According to TASK, Na₂CN₂ (space group C2/m) (+1% isotropic strain within the (001) plane) has a hole mass (harmonic mean over directions) of 2.512 m_e.